crystal & symmetry & system & theory & remark & result \\
\hline
monoclinic Cr$_{2}$U$_{2}$C$_{3}$ & C2/m & - & DFT (PBEsol) & - & K$_{0}$ 244 GPa \\
trigonal AlSi$_{8}$S & P-3m1 & - & rev-vdW-DF2 & - & theoretical lowest direct bandgap 1.10 eV \\
tetragonal Sc$_{2}$Ba$_{2}$O$_{5}$ & P4/mmm & - & r2SCAN meta-GGA & - & total magnetic moment per atom 0.00 μ_B/atom \\
Y2Sc4Si6O21 & C2/m & - & r2SCAN meta-GGA & - & volumetric mass density 3.62 g/cm^3; ΔE vs. competing phases 7 meV per atom; atomization energy per atom 6.85 eV atom⁻¹ \\
SrSn2Bi2 & R-3m & - & r2SCAN meta-GGA & - & average volume per atom 34.5 Å³/atom \\
Ni2Ir2Cu & C2/m & - & r2SCAN+rVV10 & - & ratio of the second-largest to the largest principal plasma energy 0.97; solar absorptance of a flat surface 29 %; luminous transmittance in daylight (10 nm film) 10 %; −ε$_{1}$/ε$_{2}$ at 633 nm 0.27; reflectance at 633 nm 70 %; reflectance contrast between polarisations at 633 nm 6 points \\
orthorhombic AlZnNOF$_{6}$ & Pnma & - & r2SCAN meta-GGA & - & average volume per atom 12.2 Å³/atom \\
hexagonal SnGaSr & P-6m2 & - & r2SCAN meta-GGA & - & ω$_{log}$ (r2SCAN) 7.9 meV; clean-limit London penetration depth (r2SCAN) 79 nm; clean-limit coherence length (r2SCAN) 1520 nm; electron–phonon coupling constant times mean square phonon energy in r2SCAN 55 meV² \\
orthorhombic WV$_{2}$O$_{6}$ & Pbcn & - & r2SCAN+U & - & E$_{f}$ -2.40 eV atom⁻¹ \\
triclinic Pb$_{4}$AsP$_{3}$ & P-1 & - & r2SCAN+rVV10 & - & average volume per atom 29.3 Å³/atom \\
trigonal Na$_{3}$C$_{4}$S & P3m1 & - & r2SCAN+rVV10 & - & K$_{0}$ 49 GPa \\
hexagonal AlCu$_{6}$Si & P-6m2 & spin-orbit: if heavy & r2SCAN meta-GGA & - & e-ph-limited resistivity at 300 K, minimised over current direction 4.95 μΩ cm; ratio of the resistivity along the least conductive direction to that along the most conductive 1.47; r2SCAN Ziman electron-phonon resistivity at 77 K, SOC-corrected where applicable 0.88 μΩ cm; r2SCAN phonon-limited temperature coefficient of resistivity α at 300 K with any correction for spin-orbit coupling 0.372 % per K; r2SCAN Drude scattering time τ of electrons at 300 K, including any SOC correction 14.0 fs; Drude plasma energy at the r2SCAN level, with any correction for the spin-orbit interaction 7.45 eV \\
Ba2Ge4Te3Se7 & Cc & - & r2SCAN+rVV10 & - & modulus of elasticity in shear 15 GPa; elastic modulus 37 GPa \\
cubic Ti$_{2}$CdBaO$_{6}$ & Fm-3m & - & HSE06 hybrid DFT & - & total magnetic moment per atom 0.00 μ_B/atom \\
Pt2VO6 & P2/m & temperature: 300 & Boltzmann equation in the hybrid HSE06 & without scattering by spins & orientationally averaged κ$_{ph}$ at T = 300 K from the BTE with HSE06 force constants 38.82 W/(m·K); κ$_{L}$ along the lowest-κ$_{L}$ direction (HSE06, 300 K) 15.19 W/(m·K); HSE06 anisotropy ratio (max/min) of the lattice thermal conductivity at 300 K 5.1 \\
orthorhombic CdAsP & I2$_{1}$2$_{1}$2$_{1}$ & temperature: 600, bands: hse06, carriers: electrons, doping: 19 & r2SCAN's bands fitted to HSE06's (with spin-orbit coupling) & - & electronic band gap used (HSE06 hybrid functional, spin-orbit effects included) 1.15 eV \\
orthorhombic NbY$_{3}$O$_{7}$ & C222$_{1}$ & - & HSE06 with independent particles & - & Abbe number from the HSE06 band structure 36.6; ε$_{∞}$ (HSE06-IPA) 3.93; HSE06 absorption coefficient at 193 nm 43.53 per μm \\
tetragonal Cu$_{2}$SrSi$_{2}$ & I4/mmm & (112)-oriented surface & r2SCAN meta-GGA & - & E$_{surf}$ 1.04 J m⁻² \\
hexagonal CaAsPO$_{6}$ & P-6c2 & (10-10)-oriented surface & r2SCAN meta-GGA & - & E$_{surf}$ 0.72 J m⁻² \\
rhombohedral Rh$_{2}$CuAgO$_{4}$ & R-3m & - & r2SCAN+U & - & volumetric mass density 7.48 g/cm^3; ΔE vs. competing phases 0 meV per atom \\
monoclinic AsTe$_{2}$ & C2 & - & HSE06 hybrid DFT & - & theoretical bandgap energy 0.62 eV \\
trigonal Sn$_{3}$SbAs$_{2}$ & P-3m1 & (01-12)-oriented surface & r2SCAN+rVV10 & - & E$_{surf}$ 0.50 J m⁻² \\
monoclinic AlTiB$_{2}$O$_{6}$ & P2/c & - & r2SCAN+U, at 300 K with vibrations & - & V(300 K) from r2SCAN+U including phonons 8.80 Å³/atom \\
tetragonal BiY$_{2}$SbTe$_{2}$ & P4/nmm & - & r2SCAN+rVV10 & - & volumetric mass density 7.35 g/cm^3; ΔE vs. competing phases 9 meV per atom; atomization energy per atom 4.43 eV atom⁻¹; DOS at E$_{F}$ 0.18 per eV per atom \\